{"compound": "CuCoRhW", "space_group": "F-43m", "method": "DFT-LDA", "average DOS within approximately ±0.2 eV of the Fermi level [states/eV per atom]": 0.940, "avg. Fermi velocity vF [10⁵ m/s]": 2.193, "largest local magnetic moment (spin contribution) [μB]": 0.000}
{"compound": "MnCrF6", "space_group": "R-3", "method": "r²SCAN+rVV10", "average DOS within approximately ±0.2 eV of the Fermi level [states/eV per atom]": 0.521, "spin polarisation in the vicinity of the Fermi level [%]": 100, "largest local magnetic moment (spin contribution) [μB]": 3.481}
{"compound": "CoAu7", "space_group": "Fm-3m", "method": "SevenNet-l3i5 (machine-learned potential)", "remark": "not the ground state", "GH [GPa]": 19.52, "E_Hill [GPa]": 56.16, "elastic constant C11 [GPa]": 172.0, "elastic constant C12 [GPa]": 142.2, "elastic constant C44 [GPa]": 23.35, "VRH Poisson's ratio": 0.439}
{"compound": "CdMnSrP", "space_group": "P4/nmm", "method": "HSE06 hybrid DFT", "V/N [A^3/atom]": 25.4}